Compound	Space group	Case	Functional	Remark	Result
MnCl2 (10-14)	-	reaction Mn* + 2 Cl* + SMe2(g) → Mn vacancy + MnCl2(SMe2)(g) at a top Mn atom (originally bonded to 5 Cl), 1.58 nm² slab cell	HSE06-D3(BJ)//r2SCAN+rVV10	not checked against measurements	overall ΔE per removed atom 2.07 eV
4H-SiC	P63mc	Be on Si's site next to F on C's site, 4H polytype, charge -1, on the C site with 4 Si at 1.89 Å and the Si site with 4 C at 1.89 to 1.90 Å, atom: F with 1 Si at 1.67 Å and 1 Be at 1.93 Å, part of the defect	PBEsol ΔSCF on r2SCAN geometries	such values missed their lab check, which had only other elements	F 1s core-level binding energy shift relative to substitutional F on the C site in charge state +1 -1.72 eV
rock-salt magnesium oxide	-	Zn substituting for Mg (ZnMg), charge +1, spin 1/2, about D2h symmetry, nucleus: O with 5 Mg at 2.09 to 2.11 Å and 1 Zn at 2.13 Å, 2.94 Å from the atom with the most spin, mean of 2 alike	HSE06 hybrid DFT	-	smallest-magnitude principal value of the ¹⁷O hyperfine tensor -1.56 MHz; ¹⁷O principal hyperfine coupling constant (middle by magnitude) 6.66 MHz; largest-magnitude principal value of the ¹⁷O hyperfine tensor 6.68 MHz; core spin-polarisation contribution to A_iso(¹⁷O) 1.89 MHz
silicon substituted for carbon near the interface of Al2O3 with the (0001) face of 4H-SiC	-	distance 3.2 Å into the 4H-SiC layer from interface 2, 4H-SiC C-face (000-1) / Al2O3, site with 4 bonds to Si	HSE06 hybrid DFT	one site in one model; this method missed its lab check	E_opt(+1 → 0) above EV of 4H-SiC 0.74 eV; reorganization energy in the final charge state, q = +1 → 0 0.38 eV; E_opt(0 → +1) above EV of 4H-SiC 0.06 eV; reorganization energy in the final charge state, q = 0 → +1 0.29 eV; mass-weighted distortion ΔQ (+1/0) 0.9 amu^½ Å